3C-SiC (F-43m), Fe on C's site, neutral, Fe relaxed off the site, like an interstitial beside a vacancy by PBEsol (partly with r2SCAN force constants) + T-matrix and Boltzmann transport (remark: the same calculation in r2SCAN missed its lab check; may not be converged in the phonon mesh; from a small supercell, whose images affect the defect strongly; rough, as a distortion around the defect is nearly unstable) → lattice thermal conductivity at 300 K (1e17 defects/cm³) 481 W/(m K), lattice thermal conductivity at 300 K (1e18 defects/cm³) 464 W/(m K), lattice thermal conductivity at 300 K (1e19 defects/cm³) 362 W/(m K), lattice thermal conductivity at 300 K (1e20 defects/cm³) 148 W/(m K)